DFT results

crystal  system  method  remark  result
shorted LaNiO3(001)/KNbO3(001)/LaNiO3(001) MFM stack (tetragonal P4mm ferroelectric, LaO electrode termination)  17 cation planes thick, ending in NbO2, cubic perovskite LaNiO3 strained to fit the film, started as one domain, polarity named as it started  LDA on r2SCAN+rVV10 geometries  the same calculation in HSE06 missed its lab check; the film split into two opposed domains, so its polarization and field are only means; sensitive to the k-mesh; carriers spilled into the film in r2SCAN+rVV10, so barriers and fields reflect a pinned band edge, not the interface; rough, as the potential in the film isn't linear  electron barrier (interface that the polarization points away from) -0.36 eV; electron barrier (interface that the polarization points toward) -0.41 eV; hole barrier (interface that the polarization points away from) 1.87 eV; hole barrier (interface that the polarization points toward) 1.92 eV
short-circuited W(110)/Hf0.5Zr0.5O2(001)/W(110) capacitor with a polar Pca2_1 film  8-cation-layer ordered-alloy film, bcc-W electrodes strained to the film lattice, monodomain, sharp interfaces, P relative to cubic fluorite, topmost cation layer fully substituted with Sc, 1/2 O vacancies at the top interface per cation in that layer, P pointing away from the top electrode  RPBE on r2SCAN+rVV10 geometries  the same calculation in HSE06 missed its lab check  electron barrier (interface that the polarization points away from) 2.17 eV; electron barrier (interface that the polarization points toward) 1.82 eV; hole barrier (interface that the polarization points away from) 1.99 eV; hole barrier (interface that the polarization points toward) 2.34 eV
MFM capacitor at 0 V (ferroelectric: Pca21 Hf0.5Zr0.5O2 (111), both electrodes: Ir (111))  6 cation planes thick, ordered alloy, fcc Ir strained to fit the film, abrupt single-domain model, polarization counted from cubic fluorite, with 1/2 O removed and 1/2 F added for each outermost cation at its top interface, polarized away from the top interface  r2SCAN+rVV10  the same calculation in HSE06 missed its lab check  electron barrier (interface that the polarization points away from) 1.82 eV; electron barrier (interface that the polarization points toward) 2.25 eV; hole barrier (interface that the polarization points away from) 2.75 eV; hole barrier (interface that the polarization points toward) 2.32 eV
wurtzite-phase Al0.86Sc0.14N(0001) film with top and bottom WSi2(110) electrodes shorted together  8 cation planes thick, ordered alloy with zigzag chains of the rarer cation, tetragonal WSi2 strained to fit the film, abrupt single-domain model  LDA on r2SCAN+rVV10 geometries  the same calculation in HSE06 missed its lab check; the electrode is strained by up to 7.7%; an electrode reconstructed  electron barrier (interface that the polarization points away from) 1.33 eV; electron barrier (interface that the polarization points toward) 1.70 eV; hole barrier (interface that the polarization points away from) 2.13 eV; hole barrier (interface that the polarization points toward) 1.75 eV
shorted metal-ferroelectric-metal structure of Pca2_1 ZrO2(001) with Zr-terminated ZrB2(0001) as top and bottom electrodes  8 cation layers thick, AlB2-type ZrB2 strained to match the film, abrupt interfaces, single domain, polarization referenced to cubic fluorite  PBEsol on r2SCAN+rVV10 geometries  the same calculation in HSE06 missed its lab check; the film became distorted at an interface  electron barrier (interface that the polarization points away from) 0.75 eV; electron barrier (interface that the polarization points toward) 0.33 eV; hole barrier (interface that the polarization points away from) 3.07 eV; hole barrier (interface that the polarization points toward) 3.49 eV
shorted metal-ferroelectric-metal structure of Pca2_1 Hf0.5Zr0.5O2(001) with Ti-terminated TiN(111) as top and bottom electrodes  8-cation-layer single-domain film, chemically ordered alloy, rock-salt TiN electrodes strained to match it, abrupt interfaces, polarization relative to cubic fluorite, O-enriched top interface (1/2 atom added per outermost cation), polarized toward the bottom electrode  RPBE on r2SCAN+rVV10 geometries  the same calculation in HSE06 missed its lab check; the film became distorted at an interface  electron barrier (interface that the polarization points away from) 0.68 eV; electron barrier (interface that the polarization points toward) 0.32 eV
short-circuited Ta(110)/wurtzite Ga0.67Sc0.33N(0001)/Ta(110) capacitor  thickness 8 cation planes, ordered alloy, minority cation in zigzag chains, electrode bcc Ta strained to match the film, single polar domain  HSE06 band edges on the r2SCAN+rVV10 line-up  this method missed its lab check; the electrode is strained by up to 6.4%; an interface reacted; rough, as the potential in the film isn't linear  electron barrier (interface that the polarization points away from) 1.58 eV; electron barrier (interface that the polarization points toward) 1.47 eV; hole barrier (interface that the polarization points away from) 2.68 eV; hole barrier (interface that the polarization points toward) 2.79 eV
(001)-oriented polar orthorhombic Hf0.5Zr0.5O2 film (space group Pca2_1) between two short-circuited RuAl(110) electrodes  8 cation planes thick, ordered alloy, CsCl-type RuAl strained to fit the film, abrupt single-domain model, polarization counted from cubic fluorite, with 1/2 O removed for each outermost cation at its top interface, polarized toward the top interface  RPBE on r2SCAN+rVV10 geometries  the same calculation in HSE06 missed its lab check  electron barrier (interface that the polarization points away from) 1.48 eV; electron barrier (interface that the polarization points toward) 1.46 eV; hole barrier (interface that the polarization points away from) 2.69 eV; hole barrier (interface that the polarization points toward) 2.70 eV